Calculated properties

We ran DFT-r2SCAN on BaAg4As3 in P4/mmm and found that its 5p orbital population per Ba atom (occupied states) is 6.0, its occupied Ba 5p band centre relative to EF is -13.71 eV, its 4d orbital population per Ag atom (occupied states) is 9.8, its occupied Ag 4d band centre relative to EF is -4.69 eV, its 4s orbital population per As atom (occupied states) is 1.8 and its occupied As 4s band centre relative to EF is -11.07 eV. When YbTe in Fm-3m is calculated with r2SCAN+rVV10, the avg. Bader vol. (Yb) is 17.6 Å³ and the avg. Bader vol. (Te) is 42.7 Å³. When In2Mo2O7(SeO3)2·H2O in C2/c is calculated with DFT-HSE06, the calculated min. direct gap is 4.53 eV and the calculated SOC-corrected band gap is 4.48 eV. When La2NiAuC in P4/mmm is calculated with DFT-r2SCAN, the Re(ε) at 633 nm is -2.2 and the imaginary relative permittivity (2nk) at 633 nm is 15. We ran DFT-r2SCAN on MgPtZn3 in Cmcm and found that its Pt 5d PDOS at EF (states/eV/Pt atom) is 0.16 and its Zn 3d PDOS at EF (states/eV/Zn atom) is 0.007. In experiments on NaH2PO4 (P21/c), the density is 2.36 g/cm³. We ran DFT-r2SCAN on triclinic Na4P4O12·4H2O and found that its hull distance is 31 meV/atom, its crystal binding energy relative to isolated atoms is 4.45 eV/atom and its mass per unit volume is 2.18 g/cm³. We ran DFT-r2SCAN on Y2Ru3Ga in R-3m and found that its width of the photon-energy range with hyperbolic dispersion is 0.00 eV and its average imaginary part of the interband relative permittivity (800–2500 nm) is 53. When HoNiGa4 in Cmcm is calculated with DFT-r2SCAN, the rigidity modulus is 53.7 GPa, the Young's modulus is 137 GPa, the ν is 0.27, the mass per unit volume is 8.38 g/cm³, the bulk modulus (K) is 101 GPa and the AU is 0.30. We ran r2SCAN shifted to the HSE06 gap on AuOF in R-3 and found that its zero-frequency electronic refractive index is 2.01, its optical dielectric constant is 4.03, its n(589 nm) is 2.10, its optical birefringence (λ → ∞) is 0.036, its Δn(589 nm) is 0.026 and its Abbe number is 14. When YHf2Sn in Cmcm is calculated with DFT-r2SCAN, the stiffness coefficient c11 is 130 GPa, the stiffness coefficient c12 is 47.0 GPa, the stiffness coefficient c13 is 73.3 GPa, the stiffness coefficient c22 is 176 GPa, the stiffness coefficient c23 is 46.9 GPa and the stiffness coefficient c33 is 127 GPa. When BaCu3Si in P4/nmm is calculated with DFT-r2SCAN, the first-neighbor distance r(Cu–Si) is 2.40 Å and the first-neighbor distance r(Ba–Cu) is 3.26 Å. When GdOs2Al2B in P4/mmm is calculated with DFT-r2SCAN, the reflectance dip wavelength is 420 nm and the R_min at the reflectivity dip is 33 %. When C4HCl2NO2 in P21/c is calculated with r2SCAN+rVV10, the energy separation between the two highest valence bands is 0.03 eV. When Sr2AuGa7 in P-4m2 is calculated with DFT-r2SCAN, the resistivity × MFP, worst axis is 34.2 ×10⁻¹⁶ Ω m². When Na6MnF12 in P-1 is calculated with r2SCAN+U, the splitting between the top valence band and the next same-spin band is 0.16 eV and the absolute energy difference between the majority- and minority-spin VBMs is 0.10 eV. When InNb4S8 in P63/mmc is calculated with DFT-r2SCAN, the Im ε_inter at ħω = 3 eV is 11 and the Im ε_inter at ħω = 5 eV is 12. When A15 V3Si in Pm-3n is calculated with DFT-r2SCAN, the DOS at EF is 1.21 per eV per atom. We ran r2SCAN+rVV10 on the 121Sb Mössbauer spectrum of La6Bi2Sb3Te in C2/m and found that its mean isomer shift δ with respect to InSb is 1.13 mm/s. When ZrNi4 in Imma is calculated with DFT-r2SCAN, the Drude plasma frequency is 2.60 eV, the square root of the mean-square Fermi velocity is 2.67 ×10⁵ m/s, the ρλ is 22.3 ×10⁻¹⁶ Ω m², the plasma frequency along the direction where it is lowest is 1.89 eV, the largest principal plasma frequency is 3.05 eV and the product of bulk resistivity and mean free path (ρ0λ) along the optimal axis is 17.1 ×10⁻¹⁶ Ω m². We ran DFT-r2SCAN on Bi6ZrO12 in R-3 and found that its net spin moment is 0.10 μB per atom. When La2ScIr4Ga3 in P-4m2 is calculated with DFT-r2SCAN, the volume-normalized absorption cross section of a small nanosphere in water (400–700 nm) is 12 μm²/μm³ and the volume-normalized absorption cross section of a small nanosphere in water (700–1350 nm) is 4.9 μm²/μm³. When ZrSnTe in I4/mmm is calculated with DFT-r2SCAN, the DOS at EF is 0.48 per eV per atom. We ran r2SCAN+rVV10 on C4H5N2O3P in P21/c and found that its avg. Bader vol. (C) is 9.8 Å³, its avg. Bader vol. (H) is 3.9 Å³, its avg. Bader vol. (P) is 3.4 Å³, its avg. Bader vol. (O) is 18.5 Å³ and its avg. Bader vol. (N) is 15.4 Å³. When Nb4C3As in P63/mmc is calculated with DFT-r2SCAN, the first-neighbor distance r(Nb–C) is 2.20 Å and the first-neighbor distance r(Nb–As) is 2.67 Å.